Relaxed structures from a DFT study of C on Si's site near the interface of nitrided SiO2 on the polar faces of 4H-SiC

They can include metastable forms and reference structures, such as a clean host or a free molecule. Learned potentials proposed many of the starting structures, and made any amorphous part.

A periodic cell (C167H6N26O124Si243), relaxed in HSE06:
566
Lattice="10.6704 11.089 0 -11.524 11.089 0 -0.4669 -0.38 26.8402" pbc="T T T"
C -3.535 11.786 0.563
C 7.565 11.788 0.562
C 3.291 7.294 0.708
C 0.207 7.942 0.693
C 1.606 13.149 0.728
C -9.49 13.15 0.727
C 2.862 18.38 0.709
C -0.222 19.032 0.699
C -0.966 2.939 0.821
C -4.759 6.517 0.768
C -1.394 14.027 0.82
C -5.187 17.604 0.769
C 1.216 5.058 0.885
N -2.723 8.784 0.913
N 8.375 8.784 0.915
N -5.691 9.564 0.898
N 5.408 9.565 0.896
N -0.552 10.968 0.92
N 10.546 10.968 0.923
C 0.788 16.147 0.886
N -1.849 5.822 1.033
N -8.646 10.247 0.968
N 2.452 10.248 0.964
N -6.516 12.464 0.953
N 4.582 12.464 0.951
N -4.427 14.694 0.999
N 6.67 14.696 0.997
N -7.327 15.371 0.999
N 3.768 15.372 1
N -2.276 16.911 1.036
Si -6.07 7.853 1.309
Si 5.028 7.853 1.308
Si -1.05 9.285 1.314
Si -3.994 10.005 1.279
Si 7.105 10.006 1.279
Si -1.794 12.221 1.328
Si 9.305 12.222 1.329
Si -1.477 20.374 1.319
Si 0.768 3.331 1.444
Si 2.948 5.517 1.444
Si -3.051 7.075 1.425
Si 1.993 8.549 1.35
Si -6.957 10.756 1.39
Si 4.141 10.757 1.387
Si -9.944 11.412 1.379
Si 1.152 11.412 1.377
Si -4.841 12.989 1.374
Si 6.257 12.99 1.372
Si -7.762 13.677 1.387
Si 3.335 13.677 1.386
Si 0.34 14.419 1.444
Si 2.519 16.605 1.446
Si -3.477 18.164 1.426
Si 1.565 19.637 1.353
Si -2.321 4.135 1.455
Si -0.161 6.248 1.485
Si -2.748 15.223 1.456
Si -5.68 15.865 1.459
Si 5.416 15.866 1.457
Si -0.588 17.337 1.489
C -6.105 7.771 3.22
C 4.994 7.772 3.218
C 1.992 8.495 3.244
C -0.971 9.236 3.224
C -3.969 10.027 3.204
C 7.13 10.028 3.204
C -1.841 12.22 3.229
C 9.258 12.22 3.231
C 1.565 19.584 3.248
C -1.398 20.325 3.229
C 0.748 3.331 3.309
C -2.266 4.086 3.319
C 2.883 5.563 3.31
C -0.12 6.286 3.334
C -3.12 7.055 3.297
C -6.955 10.731 3.273
C 4.142 10.731 3.269
C -9.945 11.467 3.267
C 1.152 11.467 3.264
C -4.813 12.942 3.262
C 6.285 12.943 3.26
C -7.811 13.678 3.279
C 3.286 13.679 3.277
C 0.32 14.421 3.309
C -2.692 15.174 3.32
C -5.668 15.916 3.322
C 5.429 15.916 3.321
C 2.455 16.652 3.313
C -0.547 17.374 3.338
C -3.546 18.144 3.299
Si 0.3 1.603 3.899
Si 2.454 3.829 3.927
Si -0.549 4.558 3.935
Si -3.541 5.327 3.938
Si 4.583 6.062 3.921
Si 1.591 6.785 3.92
Si -1.409 7.536 3.917
Si -4.4 8.296 3.877
Si 6.698 8.297 3.877
Si -7.389 9.003 3.882
Si 3.709 9.004 3.877
Si 0.721 9.737 3.883
Si -2.26 10.484 3.858
Si 8.838 10.485 3.861
Si -5.248 11.227 3.896
Si 5.85 11.228 3.893
Si -8.237 11.957 3.909
Si 2.86 11.957 3.905
Si -0.127 12.692 3.897
Si -3.117 13.439 3.905
Si 7.981 13.439 3.904
Si -6.097 14.176 3.914
Si 5 14.177 3.913
Si 2.027 14.917 3.928
Si -0.976 15.647 3.938
Si -3.967 16.416 3.938
Si 4.155 17.15 3.922
Si 1.163 17.874 3.925
Si -1.835 18.625 3.922
Si 0.295 20.826 3.889
C 0.3 1.604 5.789
C 2.447 3.833 5.809
C -0.549 4.565 5.811
C -3.541 5.323 5.816
C 4.579 6.061 5.805
C 1.587 6.788 5.806
C -1.411 7.535 5.801
C -4.404 8.28 5.783
C 6.693 8.28 5.783
C -7.388 9.001 5.787
C 3.71 9.002 5.781
C 0.726 9.734 5.777
C -2.262 10.477 5.762
C 8.836 10.476 5.765
C -5.249 11.224 5.795
C 5.849 11.224 5.791
C -8.234 11.96 5.801
C 2.863 11.96 5.795
C -0.128 12.694 5.786
C -3.113 13.437 5.795
C 7.985 13.436 5.794
C -6.092 14.18 5.801
C 5.005 14.18 5.8
C 2.02 14.921 5.809
C -0.975 15.654 5.816
C -3.968 16.411 5.816
C 4.152 17.15 5.807
C 1.16 17.877 5.813
C -1.837 18.623 5.806
C 0.3 20.822 5.785
Si 0.736 3.332 6.415
Si -2.265 4.081 6.412
Si 2.876 5.563 6.423
Si -0.129 6.301 6.412
Si -3.119 7.049 6.426
Si -6.104 7.781 6.427
Si 4.992 7.782 6.426
Si 2.007 8.511 6.423
Si -0.98 9.256 6.412
Si -3.968 9.995 6.415
Si 7.129 9.996 6.413
Si -6.956 10.726 6.422
Si 4.141 10.727 6.416
Si -9.943 11.456 6.407
Si 1.154 11.456 6.399
Si -1.835 12.196 6.398
Si 9.263 12.195 6.4
Si -4.818 12.946 6.424
Si 6.28 12.945 6.422
Si -7.797 13.687 6.419
Si 3.299 13.686 6.418
Si 0.309 14.419 6.417
Si -2.692 15.17 6.414
Si -5.673 15.91 6.429
Si 5.424 15.909 6.43
Si 2.448 16.648 6.426
Si -0.555 17.389 6.421
Si -3.547 18.137 6.427
Si 1.58 19.599 6.433
Si -1.407 20.344 6.42
C -1.407 1.099 8.278
C 0.736 3.333 8.295
C -2.27 4.085 8.282
C -5.251 4.817 8.317
C 2.877 5.564 8.302
C -0.134 6.305 8.285
C -3.116 7.045 8.319
C -6.106 7.774 8.318
C 4.987 7.776 8.318
C -9.092 8.507 8.33
C 2.003 8.51 8.317
C -0.977 9.259 8.302
C -3.968 9.991 8.309
C 7.127 9.992 8.305
C -6.957 10.723 8.319
C 4.14 10.724 8.309
C -9.939 11.449 8.286
C 1.156 11.449 8.274
C -1.836 12.19 8.274
C -4.819 12.949 8.312
C 6.28 12.948 8.31
C -7.791 13.691 8.297
C 3.304 13.688 8.296
C 0.31 14.419 8.299
C -2.698 15.175 8.285
C -5.678 15.909 8.316
C 2.45 16.645 8.305
C -0.56 17.392 8.297
C -3.545 18.131 8.318
C -1.405 20.345 8.313
Si -1.005 2.834 8.867
Si -3.966 3.589 8.937
Si 1.162 5.093 8.889
Si -1.829 5.801 8.93
Si -4.825 6.543 8.947
Si 0.291 8.019 8.942
Si -2.677 8.773 8.945
Si 5.419 9.493 8.946
Si 2.429 10.233 8.946
Si -11.639 10.979 8.939
Si -0.543 10.981 8.927
Si -3.538 11.716 8.936
Si 7.56 11.715 8.936
Si -6.528 12.453 8.943
Si 4.57 12.452 8.938
Si -9.489 13.164 8.89
Si 1.607 13.155 8.893
Si -1.432 13.923 8.867
Si -4.395 14.68 8.939
Si 0.736 16.176 8.9
Si -2.258 16.89 8.937
Si -5.255 17.634 8.947
Si -3.112 19.858 8.943
Si -7.81 7.273 8.963
Si 3.28 7.284 8.964
Si -5.674 9.491 8.952
Si -8.666 10.231 8.96
Si -7.382 15.416 8.953
Si 3.716 15.408 8.956
Si -0.135 19.105 8.958
C -1.012 2.831 10.714
C 1.163 5.106 10.747
C -9.478 13.153 10.75
C -1.441 13.919 10.714
C -3.959 3.593 10.829
C -1.824 5.797 10.828
C -4.821 6.54 10.84
C 0.278 8.012 10.841
C -2.663 8.782 10.845
C 5.412 9.482 10.843
C 2.423 10.227 10.847
C -11.631 10.987 10.843
C -0.537 10.99 10.824
C -3.536 11.72 10.83
C 7.562 11.719 10.831
C -6.534 12.454 10.837
C 4.566 12.452 10.828
C 1.615 13.131 10.756
C -4.39 14.686 10.831
C 0.736 16.179 10.763
C -2.256 16.886 10.837
C -5.256 17.634 10.841
C -3.111 19.866 10.835
C -7.817 7.26 10.869
C 3.261 7.283 10.879
C -5.675 9.48 10.852
C -8.671 10.223 10.871
C -7.382 15.422 10.86
C 3.717 15.404 10.865
C -0.148 19.097 10.866
Si 0.731 3.332 11.142
Si 0.305 14.401 11.151
Si -1.388 1.14 11.436
Si -2.232 4.061 11.433
Si -3.102 7.047 11.425
Si 4.137 10.727 11.449
Si -1.814 12.227 11.43
Si -4.825 12.96 11.439
Si 6.271 12.958 11.437
Si -2.661 15.148 11.436
Si -3.54 18.135 11.436
Si -5.233 4.815 11.479
Si 2.836 5.548 11.49
Si -0.122 6.274 11.479
Si -6.109 7.746 11.495
Si 4.975 7.754 11.49
Si -9.112 8.487 11.49
Si 1.956 8.52 11.489
Si -0.946 9.287 11.478
Si -3.965 9.997 11.456
Si 7.116 9.998 11.453
Si -6.952 10.723 11.463
Si 1.154 11.448 11.514
Si -9.932 11.48 11.505
Si -7.822 13.692 11.464
Si 3.269 13.67 11.466
Si -5.663 15.912 11.48
Si 2.416 16.616 11.498
Si -0.55 17.353 11.495
Si -1.407 20.364 11.478
C 0.732 3.33 12.865
C 0.312 14.354 12.876
C -1.371 1.17 13.333
C -2.195 4.051 13.35
C -3.078 7.074 13.28
C -3.942 10 13.341
C 7.102 10.009 13.338
C 4.137 10.715 13.333
C -1.799 12.253 13.325
C -4.841 12.972 13.306
C 6.252 12.971 13.304
C -3.54 18.148 13.3
C -5.194 4.822 13.393
C 2.805 5.536 13.422
C -0.132 6.249 13.432
C -6.122 7.717 13.413
C 4.928 7.731 13.404
C -9.128 8.474 13.373
C 1.829 8.616 13.393
C -0.797 9.348 13.409
C -6.946 10.708 13.352
C 3.228 13.65 13.376
C -7.841 13.713 13.373
C -2.623 15.13 13.35
C -5.626 15.926 13.393
C 2.394 16.568 13.435
C -0.556 17.315 13.446
C -1.414 20.395 13.386
C 1.115 11.297 13.531
C -9.928 11.504 13.494
Si 0.359 1.842 13.89
Si -2.695 2.359 13.915
Si 2.2 3.755 13.883
Si -0.378 4.385 13.89
Si -3.423 5.341 13.914
Si -1.383 7.608 13.924
Si -7.41 8.977 13.927
Si 3.637 9.017 13.897
Si -2.228 10.55 13.946
Si 8.796 10.552 13.944
Si -5.247 11.244 13.941
Si 5.82 11.251 13.942
Si -0.067 12.849 13.908
Si -3.117 13.44 13.916
Si 1.778 14.79 13.891
Si -0.799 15.427 13.897
Si -3.862 16.417 13.919
Si -4.383 8.261 13.961
Si 6.674 8.267 13.963
C 0.695 9.696 13.986
Si 2.864 11.905 14.019
Si -8.182 11.981 14.003
Si -6.103 14.219 13.989
Si 4.977 14.198 13.987
Si -1.852 18.662 13.954
Si -6.545 5.955 14.053
Si 4.536 5.969 14.052
Si 1.538 6.785 14.067
Si -10.379 9.737 14.066
Si 1.139 17.806 14.084
C 0.725 3.311 15.179
C 0.302 14.341 15.187
H -4.38 8.249 15.44
H 6.687 8.255 15.443
O -3.128 5.489 15.522
O -7.611 8.938 15.549
O 3.495 8.985 15.518
N 0.693 9.48 15.509
O -3.555 16.536 15.53
O -2.718 2.2 15.552
N -1.635 7.842 15.616
O -2.524 10.746 15.572
O 8.535 10.747 15.575
O 3.197 12.031 15.634
O -7.869 12.06 15.623
O -3.126 13.279 15.555
O 4.537 5.668 15.69
N -5.209 11.499 15.681
N 5.86 11.509 15.685
N -6.14 14.195 15.75
N 4.923 14.188 15.748
O 4.132 16.769 15.693
N -2.017 18.859 15.666
N 1.645 6.871 15.832
N 0.309 20.509 15.809
N 1.211 17.88 15.862
Si 2.078 8.557 16.169
Si -3.589 11.845 16.181
Si 7.482 11.857 16.18
H 0.707 3.29 16.267
Si -8.966 8.435 16.283
Si -6.453 12.556 16.285
Si 4.605 12.552 16.292
H 0.283 14.322 16.274
Si -2.114 6.391 16.403
Si -2.518 17.395 16.422
Si -0.627 8.897 16.538
O -0.731 5.538 16.668
Si -6.507 15.586 16.73
Si 4.6 15.591 16.727
O -1.145 16.523 16.683
Si -1.042 19.857 16.691
Si 0.605 6.37 17.133
Si 0.192 17.342 17.177
O 0.034 7.826 17.589
O -4.936 5.178 17.68
O -2.879 6.832 17.727
O 2.419 8.745 17.714
O -1.21 9.851 17.714
O -5.4 16.28 17.702
O -0.398 18.765 17.716
O -8.52 8.442 17.813
O -3.611 11.961 17.759
O 7.486 11.988 17.757
O -7.587 15.017 17.841
O -3.268 17.828 17.754
O -1.739 20.782 17.819
O -6.61 12.603 17.9
O 4.44 12.617 17.907
O 3.525 15.053 17.854
Si -4.206 6.357 18.503
Si -4.626 17.438 18.518
O 1.143 5.779 18.564
O 0.731 16.746 18.608
O -5.148 7.659 18.698
O 6.016 7.697 18.673
O 0.293 0.657 18.815
Si -7.513 13.669 18.752
Si 3.582 13.711 18.771
O -0.137 11.847 18.858
O -8.997 13.075 18.964
O 2.082 13.18 19.026
Si -1.044 10.533 19.166
Si -1.502 21.568 19.205
Si 2.432 8.981 19.292
O -5.07 10.323 19.301
O 6.039 10.364 19.291
Si -3.892 11.442 19.252
Si 7.207 11.492 19.257
Si -8.636 8.857 19.352
O -9.022 10.424 19.39
O 2.107 10.549 19.497
Si -9.798 11.834 19.569
Si 1.285 11.938 19.634
Si -5.569 8.829 19.735
Si 5.531 8.863 19.686
O -2.516 10.772 19.716
O 3.935 8.781 19.823
O 8.582 10.851 19.759
O -3.629 5.808 19.899
O -4.081 16.896 19.932
Si 0.685 6.464 19.999
O 1.418 7.929 20.014
O -7.157 8.769 19.979
Si 0.254 17.466 20.024
O -0.948 6.258 20.107
O -4.079 12.775 20.138
O 7.01 12.835 20.129
O -1.38 17.292 20.122
O 0.997 18.928 20.079
O -6.889 13.868 20.22
O 4.239 13.895 20.227
O -0.347 9.882 20.522
O -0.804 20.918 20.555
Si -2.273 5.532 20.735
Si -2.714 16.582 20.742
O -2.589 14.954 20.824
O -2.144 3.904 20.853
O -4.892 8.457 21.145
O 6.14 8.498 21.129
O -10.118 11.971 21.164
O 0.932 12.054 21.223
Si -3.153 2.72 21.33
Si -3.586 13.772 21.323
O 1.208 5.763 21.368
O 0.763 16.764 21.398
Si -6.378 13.691 21.739
Si -10.891 10.69 21.825
Si 0.205 10.717 21.824
Si 4.733 13.713 21.75
O -4.955 14.453 21.877
O 6.151 14.484 21.899
O -3.503 10.428 22.142
O 7.605 10.422 22.141
O -2.527 6.134 22.203
O -6.072 12.156 22.17
O 5.044 12.176 22.179
O -2.95 17.157 22.224
O -2.432 1.838 22.485
Si -4.489 9.21 22.498
Si 6.598 9.215 22.482
O -2.854 12.918 22.493
O -0.576 0.044 22.773
O -9.834 9.934 22.794
O 1.278 9.955 22.774
O -1.014 11.094 22.788
O -7.503 14.206 22.759
O 3.592 14.217 22.761
Si 1.308 5.808 22.977
Si -2.561 11.407 23.002
Si 8.539 11.418 22.992
Si 0.87 16.869 23.002
O -5.766 9.813 23.271
O 5.345 9.829 23.287
O 7.346 8.139 23.374
O -3.741 8.165 23.429
O 1.861 4.38 23.455
Si -3.356 6.613 23.483
O 2.349 6.935 23.464
Si -6.233 11.326 23.549
O 1.43 15.459 23.52
Si -3.789 17.681 23.478
O 1.911 18.011 23.464
Si 4.873 11.342 23.554
O -4.69 5.72 23.685
O -0.076 6.108 23.746
O -5.124 16.791 23.69
O -0.513 17.191 23.761
O -7.794 11.311 23.877
O 3.31 11.325 23.871
Si 3.19 3.676 24.013
Si 2.776 14.758 24.034
Si 2.042 10.382 24.144
Si -9.061 10.369 24.156
O -2.923 11.093 24.564
O 8.178 11.106 24.556
O -6.514 7.326 24.689
O 4.591 7.331 24.696
O 4.182 4.703 24.77
Si -5.799 5.877 24.838
Si 5.29 5.873 24.84
O -2.44 6.54 24.791
Si -8.109 7.532 24.801
Si 2.997 7.545 24.801
O -5.386 11.958 24.798
O 5.713 11.973 24.807
O 3.779 15.782 24.781
O -2.879 17.645 24.794
O -8.541 9.063 24.926
O 2.564 9.077 24.915
Si -0.959 6.049 25.101
O -10.005 11.241 25.127
O 1.092 11.245 25.117
O 2.228 13.643 25.073
O -8.895 13.658 25.054
Si -1.403 17.14 25.11
O -0.05 2.17 25.232
O -0.469 13.272 25.233
O -2.815 2.363 25.368
O -3.242 13.442 25.367
O -1.116 4.474 25.487
Si -3.923 11.948 25.526
Si 7.18 11.956 25.524
O -1.566 15.565 25.491
Si 1.431 1.669 25.687
Si 1.009 12.758 25.689
Si -1.358 2.915 25.844
Si -1.788 14.002 25.844
O 2.545 6.738 26.142
O -0.293 7.138 26.14
O 2.117 17.814 26.145
O -0.728 18.226 26.147
O -4.988 5.886 26.227
O -5.424 16.958 26.229
H 0.788 4.683 26.636
H 0.358 15.775 26.637
